Calculated properties

compound, symmetry, system, functional, remark, result
the reaction SiH3F* → SiH3* + F* on Ni-terminated δ-Ni2Si(100) (axes b < a < c), -, -, rev-vdW-DF2, not checked against measurements, "surface reaction energy ΔE, each adsorbate in its own cell 0.21 eV"
a-HfO2 (6.7 OH/nm²), -, "reaction O-H* + HfCl4 → O-HfCl3* + HCl at a full inhibitor layer of aniline (bound by aniline + OH* → C6H6N* + H2O; 4.2 per nm²), less one molecule per cell,, 1.19 nm² cell", rev-vdW-DF2//r²SCAN+rVV10, "not checked against measurements; from a constrained structure, not a true saddle; one patch of a glass that a learned potential made; the top may be a constrained point on the way into the layer", "E_TS relative to the separated reactants -0.23 eV; increase in TS energy caused by the inhibitor, relative to the uninhibited surface, each at its best site 1.08 eV"
surface-bound SiCl2CH2CHCH2 on silicon-terminated NiSi2(111), -, -, rev-vdW-DF2, -, nearest-neighbour C_ads–Si_surf distance 1.95 Å; minimum Si(ads)-Si(surf) bond distance 2.34 Å; length of the longest C-C bond within the adsorbed species 1.57 Å; internal C-Si bond length of the adsorbate 1.89 Å; maximum Si–Cl bond distance in the adsorbate 2.09 Å
OH-terminated α-cristobalite SiO2(101) bearing 4.9 single Si–OH groups per square nanometer, -, "C atom (in C2H6Al; bonded to 3 H and Al; one of 2 alike) of the adsorbed product of the step O-SiMe3* + AlMe3 → O-AlMe2* + SiMe4 (earlier: SiMe3(NMe2) binds at O-H and loses NMe2 as HNMe2), coverage 0.61 per nm²", r²SCAN on r²SCAN+rVV10 geometries, the product may have lower forms, "ground-state partial charge on C from Bader analysis -0.71 e; net Bader charge of the core-ionized carbon atom, core-hole charge included -1.35 e; ΔN_Bader of the adsorbate (core-hole state minus ground state, overestimates charge transfer) 0.09; CLS_max − CLS_min for C 1s over like atoms (initial state) 0.05 eV"
pristine TiN(100), -, "reaction [C2H5O]* + Hf(NMe2)4 → NMe2* + [C2H5O]Hf(NMe2)3 (Hf(NMe2)4 = tetrakis(dimethylamido)hafnium) at a full inhibitor layer of ethanol (bound by EtOH → C2H5O* + ½ H2; 6.7 per nm²), less one molecule per cell,, 1.78 nm² cell", optB88-vdW//r²SCAN+rVV10, not checked against measurements; other bonds change too, energy of the adsorbed products relative to the separated reactants -0.39 eV; energy of the separated products relative to the separated reactants 0.30 eV
first transition state in the aqueous cleavage of the Si-O bond of Si(OH)2-O in the ring Si(OH)2O(SiH2O)3 (a cluster model of SiO2) by HF2⁻, -, "3 further explicit waters, etchant at 1 mol/L, associative path; at this point: Si-F forms", ωB97M-V/SMD//B3LYP-D4, -, Si-O WBO (bond to leaving group) 0.70; intrinsic atomic orbital (IAO) charge on the Si center 1.91 e; intrinsic atomic orbital (IAO) charge of the departing oxygen -1.01 e; Wiberg bond index of the forming Si–F bond 0.19
"RuCpEt(CO)2 adsorbed on Mo(110), with half a layer of O in threefold hollows (2×1)", -, "coverage 0.89 per nm², intact", rev-vdW-DF2, -, "shortest interfacial C-Mo bond, adsorbate C to substrate Mo 2.27 Å"
the gas-phase dissociative electron attachment e⁻ + GaMe2(OAc) → GaMe(OAc)⁻ + CH3, -, -, PBE0-D3(BJ)//ωB97X-D3(BJ), not checked against measurements, 0 K thermochemical limit for the reaction 1.83 eV
OsSi, Pm-3m, V_Si, RPBE + dilute-defect thermodynamics, the same calculation in r2SCAN missed its lab check on diffusion in compounds; uses lower magnetic states in which it wasn't relaxed, "effective defect formation energy E_f,eff from the local Arrhenius slope of concentration at 300 °C, stoichiometric compound 0.97 eV; apparent defect formation energy at 300 °C, 0.2 at.% excess Os 0.00 eV; apparent defect formation energy at 300 °C, 0.2 at.% excess Si 1.93 eV"
α-PbO2-type TiO2 with 4 Mg for Ti and 8 Ta for Ti in 12 formula units, -, "lowest arrangement found, stress-free", HSE06 on r²SCAN+rVV10 geometries, the same calculation in r2SCAN+rVV10 missed its lab check; these methods wrongly put other TiO2 phases below rutile; the α-PbO2-type cell's phonons weren't tested, relative phase energy E − E(rutile) 38.0 meV per formula unit
the second intermediate in the aqueous cleavage of the Ta-O bond of TaO(OH)2-OTaO(OH)2 (a cluster model of Ta2O5) by HF2⁻, -, "3 further explicit waters, etchant at 1 mol/L, a path on which the metal first binds the new group; at this point: with the bond whole and a new group other than water on the metal", B3LYP-D4/C-PCM, -, tantalum–oxygen separation along the bond to the leaving group 1.889 Å
an O vacancy with added 2 F near the interface of amorphous HfO2 on amorphous InGaZnO4, -, 0.0 Å into the amorphous HfO2 from interface 1, TASK, one site in one model; shallow levels aren't counted; includes a wider rearrangement of the stack, energetically favored charge state with the Fermi level at the top of the valence band of amorphous InGaZnO4 2 e; thermodynamically stable charge state for E_F at the a-InGaZnO4 CBM 0.00 e
bilayer of α-In2Se3-type Ga2S3 (fourfold side down) in AbBcA CbBaC stacking, -, "sites lettered from the bottom, anions in capitals", r²SCAN+rVV10, not checked against measurements, energy relative to AbBcA BaAcB stacking 2.12 meV per unit cell; electrostatic potential jump from the vacuum below to the vacuum above -3162.5 mV; interlayer electron transfer (bottom to top) -0.65 ×10¹² cm⁻²
the gas-phase ion-pair formation e⁻ + AlMe(NEtMe) → AlMe⁺ + NEtMe⁻ + e⁻, -, -, r²SCAN-D4//ωB97X-D3(BJ), not checked against measurements, 0 K thermochemical limit for the reaction 9.51 eV
fourth transition state in the aqueous cleavage of the Si-N bond of Si(NH2)F2-NH2 (a cluster model of silicon nitride) by HF with H3O⁺, -, "3 further explicit waters, etchant at 1 mol/L, its parts already together, associative path; at this point: H transfer", B3LYP-D4/C-PCM, -, silicon–nitrogen separation along the bond to the leaving group 1.939 Å; magnitude of the imaginary frequency ν‡ 303 cm^-1
trimethylaluminium on clean MgO(100), -, "coverage 0.71 per nm², intact", r²SCAN+rVV10, "not checked against measurements; counts from the monomer, though the vapour can be largely dimers", adsorption energy (negative if bound) -2.03 eV
CaC2-type LaC2, -, r2SCAN structure, r²SCAN + spin-orbit coupling, -, ballistic conductance per unit area across the (001) plane 0.696 ×10¹⁵ S/m²; ballistic conductance per unit area across the (100) plane 0.551 ×10¹⁵ S/m²; ballistic conductance per unit area across the (110) plane 0.515 ×10¹⁵ S/m²; ballistic conductance per unit area across the (101) plane 0.593 ×10¹⁵ S/m²; ballistic conductance per unit area across the (111) plane 0.548 ×10¹⁵ S/m²
neutral Ti atom interacting with a neutral I atom in vacuum, -, "lowest electronic state found, head-on collision, by centre-of-mass energy", scalar-relativistic MP2, not checked against measurements, apsis of the collision at 30 eV 1.450 Å; apsis of the collision at 100 eV 1.146 Å; apsis of the collision at 300 eV 0.871 Å; apsis of the collision at 1000 eV 0.613 Å; apsis of the collision at 3000 eV 0.4282 Å
Ba-doped SrTiO3 perovskite (1 Ba replacing Sr per 4 f.u.), -, "(001) film clamped to the lattice of SrRuO3, space group Pm, pseudocubic axes a ≤ b", DFT-LDA, "not checked against measurements; for one orientation of the dopants; the cell is polar, so this may be a frozen ferroelectric's response; its symmetry isn't settled; omits the quantum motion that keeps real SrTiO3 non-polar; includes local shifts around the defects", polarization estimated from nominal ionic charges 9.9 μC/cm2
interstitial F in amorphous In-Ga-Zn oxide (In:Ga:Zn = 4:1:1), -, "mean over sites, Fermi level at the conduction band minimum, against ½F2", HISS, a learned potential made the glass; not checked against measurements, formation energy in charge state -1 -3.61 eV
wurtzite Al0.67Sc0.33N with Ga on 8.33% of the cation sites, -, "(0001) film at +3% biaxial strain, one quasi-random Al28Sc16Ga4N48 cell, uniform polarization reversal through the layered hexagonal structure", r²SCAN+rVV10, -, half the switched polarization along c 88.0 μC/cm2; average anion displacement relative to the cations 0.821 Å; effective charge of an anion over its travel -3.15 e
bare ruthenium(0001), -, "reaction Ru(EtCp)2 → C14H17Ru* + H* (by C-H scission; Ru(EtCp)2 = bis(ethylcyclopentadienyl)ruthenium) at a full inhibitor layer of chlorotrimethylsilane (bound by SiMe3Cl → SiC3H8Cl* + ½ H2; 1.9 per nm²), 1.57 nm² cell", r²SCAN+rVV10, "not checked against measurements; other bonds change too; the inhibitors move aside, over an unknown barrier", energy of the adsorbed products relative to the separated reactants -1.91 eV
RuAl2, I4/mmm, r2SCAN structure, DFT (PBEsol), "its Fermi surface is small, so slight doping could change this greatly; it has a gap, or nearly one, in some functional, so may be no metal", "(ρ₀λ)_a, constant mean free path 180 ×10⁻¹⁶ Ω m²; ρ₀λ product along c (constant mean free path approximation) 129 ×10⁻¹⁶ Ω m²; resistivity times electron mean free path (same λ for all states, from the directional mean of the conductivity) 159 ×10⁻¹⁶ Ω m²"
reaction Ta(HN(CH3)2)(N(CH3)2)N* → Ta(N(CH3)2)N* + HN(CH3)2* on N-terminated ε-TaN(10-11), -, -, optB88-vdW//rev-vdW-DF2, this method puts whole depositions too far uphill, "surface reaction energy ΔE, each adsorbate in its own cell -0.05 eV"